Simulation summary

RbSr$_2$TaO$_5$ (space group Immm)
functional: DFT (PBEsol)
average volume per atom: 15.8 Å3/atom

KAuCdS$_2$ (space group P2/c)
functional: DFT (PBEsol)
polycrystalline shear wave velocity: 1.312 km s⁻¹
θ$_D$ from elastic constants: 149.1 K

ZrNbMo$_2$N$_4$ (space group Pmm2)
functional: SCAN
remark: doubtful: it includes the strain energy of another functional's geometry
formation energy per atom: -0.98 eV/atom

hexagonal Al6LuY (space group P-6m2, no. 187)
functional: PBEsol+SOC
remark: doubtful
electronic DOS in a window of about ±0.2 eV centered on the Fermi energy: 0.332 states/eV per atom

Ta$_8$Al (space group I4/mmm), -0.5% biaxial strain in the (001) plane
functional: r2SCAN meta-GGA
lowest zone-center optical phonon frequency (negative if imaginary): 70.85 1/cm

YZrIr$_2$Al (space group I$\bar{4}$m2)
functional: MACE-MPA-0 (machine-learned potential)
remark: without LO-TO splitting
highest-frequency Γ mode without LO–TO splitting: 311 1/cm

InGa$_5$As$_6$ (space group P31m)
functional: r2SCAN meta-GGA
average volume per atom: 23.6 Å3/atom

ordered ZrS$_{0.5}$Se$_{0.5}$Te (space group P3m1)
functional: HSE12s+SOC
electronic DOS in a window of about ±0.2 eV centered on the Fermi energy: 0.211 states/eV per atom

CuPtAl$_2$ (space group Pmmm)
functional: DFT (PBEsol)
compression modulus: 159 GPa

V$_4$NiGaC$_2$ (space group P$\bar{6}$m2)
functional: MACE-MPA-0 (machine-learned potential)
compression modulus: 171 GPa

PbTi$_2$O$_5$ (space group Pmmn), at 4.5 GPa
functional: DFT (PBEsol)
remark: without LO-TO splitting
highest-frequency Γ mode without LO–TO splitting: 760 1/cm

CdIn4P4Se (space group R3m), +2.4% shear strain between [1-100] and [11-20]
functional: HSE06 hybrid DFT
computed electronic band gap: 1.14 eV

SrCa$_2$SSe$_2$ (space group Immm)
functional: vdW-DF3-opt1
reciprocal of the direction-averaged inverse hole effective mass: 0.452 m_e
Hill-averaged shear modulus G$_H$: 35.33 GPa
VRH Young's modulus: 86.91 GPa
ν (Hill average): 0.230
polycrystalline longitudinal elastic wave velocity v$_l$: 5.119 km s⁻¹

CsRb$_2$SbF$_6$ (space group R3)
functional: HSE06+BSE
binding energy E$_{bind}$ of the lowest momentum-direct exciton: 1.814 eV
first bright exciton energy E$_X$: 3.959 eV
BSE refractive index at 589 nm: 1.648

SbAlO$_3$ (space group R3m)
functional: r2SCANh
computed electronic band gap: 4.29 eV

Cs2SeF2Cl4 (space group I4/mmm), +2.25% uniaxial strain along [110], other dimensions held
functional: DFT (PBEsol)
lowest zone-center optical phonon frequency (negative if imaginary): -29.71 1/cm
⟨ε$_∞$⟩: 2.997
static refractive index n(0) averaged over directions: 1.731

ordered InSe$_{0.75}$S$_{0.25}$ (space group Pm)
functional: SevenNet-0+D3(BJ) (machine-learned potential)
compression modulus: 34 GPa

RbCa$_2$Cl$_5$ (space group Immm), at 1.5 GPa
functional: DFT (PBEsol)
lowest zone-center optical phonon frequency (negative if imaginary): 54.55 1/cm
⟨ε$_∞$⟩: 3.075
static refractive index n(0) averaged over directions: 1.754

CdIr$_2$Sn$_2$ (space group P$\bar{3}$m1), +3% biaxial strain in the (0001) plane
functional: r2SCAN meta-GGA
out-of-plane strain normal to (0001): -2.571 %

ordered ZrS$_2$Br$_{1.5}$Cl$_{0.5}$ (space group P1)
functional: HSE06+D3(BJ)
conduction-band effective mass: 2.49 m_e

Sr$_2$GeTe$_2$F$_2$ (space group P$\bar{4}$m2)
functional: DFT (PBEsol)
conduction-band effective mass: 0.26 m_e

SrMgZn (space group P4/nmm)
functional: HSE06 hybrid DFT
electronic DOS in a window of about ±0.2 eV centered on the Fermi energy: 0.507 states/eV per atom

Mo4C3 (space group R3m)
functional: PET-OMat-S (machine-learned potential)
compression modulus: 277 GPa

Pd$_2$CuSn$_4$ (space group R$\bar{3}$m), +1.8% shear strain between [0001] and [1-100]
functional: DFT (PBEsol)
electronic DOS in a window of about ±0.2 eV centered on the Fermi energy: 0.367 states/eV per atom
strain energy: 0.809 meV/atom
shearing stress: 0.707 GPa